fluorinated wurtzite ZnO(10-10), with 11.9 F per nm², reaction Zn* + 2 F* + 2 PEt3(g) → Zn vacancy + ZnF2(PEt3)2(g) at a top Zn atom (originally bonded to 4 F and 1 O), 1.34 nm² cell
functional: RPBE//r2SCAN+rVV10
remark: not checked against measurements; the surface is metastable, as it has a lower form
energy of the overall reaction per atom removed: 0.21 eV

aqueous complex formation ([Ru(H2O)6]^2+ + CH2N5^- = [Ru(CH2N5)(H2O)5]^+ + H2O), ligand, in any protonation state: 5-aminotetrazolate
functional: DLPNO-CCSD(T)/CBS//B3LYP-D4 plus ωB97M-V/SMD solvation with no outer waters
remark: the same calculation in ωB97M-V/SMD missed its lab check; the method's mean absolute error on like measurements is 9.5 log units
base-10 logarithm of the binding constant K at 25 °C: 13.3

acid-hydrolytic rupture of the Si–N linkage of Si(NHSiH3)2(NH2)-NH2 (a molecular model of silicon nitride) by H3O⁺ in aqueous media, 3 further explicit waters, etchant at 1 mol/L, an alternative to the lowest path found, associative path
functional: PBE0-D3(BJ)/SMD//B3LYP-D4
remark: this method missed its lab check; ωB97M-V's Si-N barriers are far below those from measured etch rates
ΔG‡(25 °C, largest rise from reactants or any earlier minimum): 30.3 kJ/mol

BaTl4 [C2/m], r2SCAN structure, axes b < c < a
functional: r2SCAN + spin-orbit coupling + Boltzmann transport with a constant mean free path
remark: the same calculation in r2SCAN missed its lab check
directionally averaged low-field Hall coefficient R0 at T = 295 K: -0.999 ×10⁻¹⁰ m³/C